DFT results

Rh(211): cyclo[C(CH)CHCHCHCH]* → cyclo[C(C)CHCHCHCH]* + H* | rev-vdW-DF2 | C-H distance in the transition state (breaking bond) 1.53 Å | magnitude of the transition state's imaginary frequency (rigid slab) 741 cm-1 | net Bader charge on the adsorbate in the transition state -0.41 e | zero-point correction to the forward barrier -0.11 eV
the reaction C2H5* → C2H4* + H* on W(110) | rev-vdW-DF2 | C-H distance in the transition state (breaking bond) 1.52 Å | magnitude of the transition state's imaginary frequency (rigid slab) 996 cm-1 | net Bader charge on the adsorbate in the transition state -0.68 e | zero-point correction to the forward barrier -0.13 eV
surface reaction cyclo[CH<sub>2</sub>CH<sub>2</sub>CH<sub>2</sub>CHCHCH](ads) → chd(ads) + H(ads) on Ir(111), chd: 1,3-cyclohexadiene | rev-vdW-DF2 | C-H distance in the transition state (breaking bond) 1.48 Å | magnitude of the transition state's imaginary frequency (rigid slab) 683 cm-1 | net Bader charge on the adsorbate in the transition state 0.02 e | zero-point correction to the forward barrier -0.10 eV
reaction of adsorbed cyclo[C(CH(CH<sub>3</sub>)<sub>2</sub>)CHCHC(CH<sub>3</sub>)(O)CHCH] with adsorbed O to adsorbed cyclo[C(CH(CH<sub>3</sub>)<sub>2</sub>)CHCC(CH<sub>3</sub>)(O)CHCH] and OH on Ru(10-15) | rev-vdW-DF2 (remark: a much lower path may exist) | C-H distance in the transition state (breaking bond) 1.38 Å | H-O distance in the transition state (forming bond) 1.35 Å | magnitude of the transition state's imaginary frequency (rigid slab) 1441 cm-1 | net Bader charge on the adsorbate in the transition state -1.70 e | zero-point correction to the forward barrier -0.16 eV
the reaction CH3NC(CH3)NCH2* → CH3NC(CH3)NCH* + H* on Al/Ni-terminated NiAl(110) | rev-vdW-DF2 | C-H distance in the transition state (breaking bond) 1.77 Å | magnitude of the transition state's imaginary frequency (rigid slab) 695 cm-1 | net Bader charge on the adsorbate in the transition state -1.65 e | zero-point correction to the forward barrier -0.16 eV
splitting of adsorbed C<sub>2</sub>H<sub>5</sub> into adsorbed C<sub>2</sub>H<sub>4</sub> and one hydrogen adatom on Al-terminated RuAl(100) with aluminum predeposited at an areal density of 9.3 atoms/nm², 1.07 nm² cell | rev-vdW-DF2 | C-H distance in the transition state (breaking bond) 1.58 Å | magnitude of the transition state's imaginary frequency (rigid slab) 1245 cm-1 | net Bader charge on the adsorbate in the transition state -1.42 e | zero-point correction to the forward barrier -0.18 eV
the reaction cyclo[C(O)CH2CHCHCHCH2CH2CH]* + O* → cyclo[C(O)CH2CHCHCHCHCH2CH]* + OH* on Cu(111) | rev-vdW-DF2 | C-H distance in the transition state (breaking bond) 1.34 Å | H-O distance in the transition state (forming bond) 1.25 Å | magnitude of the transition state's imaginary frequency (rigid slab) 1347 cm-1 | net Bader charge on the adsorbate in the transition state -1.41 e | zero-point correction to the forward barrier -0.15 eV
dissociation of adsorbed CH<sub>3</sub>CH<sub>2</sub>CH<sub>2</sub>C into adsorbed CH<sub>3</sub>CH<sub>2</sub>CHC and H on Ni(111) | rev-vdW-DF2 | C-H distance in the transition state (breaking bond) 1.56 Å | magnitude of the transition state's imaginary frequency (rigid slab) 944 cm-1 | net Bader charge on the adsorbate in the transition state -0.39 e | zero-point correction to the forward barrier -0.15 eV
decomposition of adsorbed CH<sub>2</sub>CHC to adsorbed CHCHC and adsorbed H on silicon-terminated TiSi(210) (indexed with b < c < a) | rev-vdW-DF2 | C-H distance in the transition state (breaking bond) 1.48 Å | magnitude of the transition state's imaginary frequency (rigid slab) 863 cm-1 | net Bader charge on the adsorbate in the transition state -2.19 e | zero-point correction to the forward barrier -0.14 eV
dissociation of adsorbed CH<sub>3</sub>C into adsorbed CH<sub>2</sub>C and H on Mo(321) | rev-vdW-DF2 | C-H distance in the transition state (breaking bond) 1.55 Å | magnitude of the transition state's imaginary frequency (rigid slab) 916 cm-1 | net Bader charge on the adsorbate in the transition state -1.16 e | zero-point correction to the forward barrier -0.12 eV
CH<sub>3</sub>CHCH(ads) → CH<sub>2</sub>CHCH(ads) + H(ads) on C54-TiSi<sub>2</sub>(131) (Si/Ti termination, a < b < c) | rev-vdW-DF2 | C-H distance in the transition state (breaking bond) 1.67 Å | magnitude of the transition state's imaginary frequency (rigid slab) 721 cm-1 | net Bader charge on the adsorbate in the transition state -1.47 e | zero-point correction to the forward barrier -0.11 eV
reaction cyclo[CH2CH2CH2CHCHCH]* → chd* + H* on Al-terminated Al3Ti(110), chd: 1,3-cyclohexadiene | rev-vdW-DF2 | C-H distance in the transition state (breaking bond) 1.74 Å | magnitude of the transition state's imaginary frequency (rigid slab) 889 cm-1 | net Bader charge on the adsorbate in the transition state -1.24 e | zero-point correction to the forward barrier -0.21 eV
elementary step *CH<sub>3</sub>CH(CH)NCHCH → *CH<sub>3</sub>C(CH)NCHCH + *H on the Ni/Si-terminated (010) facet of NiSi in the cell setting with b < a < c | rev-vdW-DF2 | C-H distance in the transition state (breaking bond) 1.45 Å | magnitude of the transition state's imaginary frequency (rigid slab) 970 cm-1 | net Bader charge on the adsorbate in the transition state -2.28 e | zero-point correction to the forward barrier -0.16 eV
cyclo[CCHCHCHCH]* → cyclo[CCCHCHCH]* + H* on Ni-terminated δ-Ni<sub>2</sub>Si(100) (axes b < a < c) | rev-vdW-DF2 | C-H distance in the transition state (breaking bond) 1.85 Å | magnitude of the transition state's imaginary frequency (rigid slab) 538 cm-1 | net Bader charge on the adsorbate in the transition state -0.97 e | zero-point correction to the forward barrier -0.19 eV
CHCHCC(a) → CCHCC(a) + H(a) on CoAl(110)-Al/Co | rev-vdW-DF2 | C-H distance in the transition state (breaking bond) 1.60 Å | magnitude of the transition state's imaginary frequency (rigid slab) 690 cm-1 | net Bader charge on the adsorbate in the transition state -1.66 e | zero-point correction to the forward barrier -0.16 eV
the reaction CH2NCH* → CHNCH* + H* on Si-terminated CoSi2(111) | rev-vdW-DF2 | C-H distance in the transition state (breaking bond) 1.64 Å | magnitude of the transition state's imaginary frequency (rigid slab) 529 cm-1 | net Bader charge on the adsorbate in the transition state -1.40 e | zero-point correction to the forward barrier -0.16 eV
dissociation of adsorbed CH<sub>2</sub>CHCH into CHCHCH* and H* on Si-terminated TaSi<sub>2</sub>(10-12) | rev-vdW-DF2 | C-H distance in the transition state (breaking bond) 1.41 Å | magnitude of the transition state's imaginary frequency (rigid slab) 775 cm-1 | net Bader charge on the adsorbate in the transition state -1.71 e | zero-point correction to the forward barrier -0.13 eV